First-principles data

Within HSE06 ΔSCF on r²SCAN geometries, a Ga atom (with a share of the trapped electrons; neighbours O at 1.89, 1.96 and 1.97 Å; nearest metal Zn at 2.41 Å; 5.71 Å from the defect) at interstitial H (charge -1; as a hydroxyl; nearest metals Zn at 2.2 Å, Zn at 2.4 Å, Zn at 2.4 Å, Zn at 2.5 Å and Zn at 2.6 Å) in amorphous Ga-Zn oxide (Ga:Zn = 1:2) (remark: not checked against measurements; a learned potential made the glass; metals trap two of the electrons, and in HSE06 such forms are almost never as stable as charge +1; includes a lasting rearrangement of the glass; without the cell's charged background, about 0.2 eV higher per unit of positive charge) is found to have a core-level Ga 2p binding-energy shift (relative to its element's mean in the defect-free film) of -0.47 eV.